[r²SCAN+D3(BJ)-ATM] Cu3La2O6Y (C2/m, #12) (remark: doubtful: it includes the strain energy of another functional's geometry): mixing energy relative to LaCuO2 and YCuO2 in the R-3m structure = 8.212 meV per atom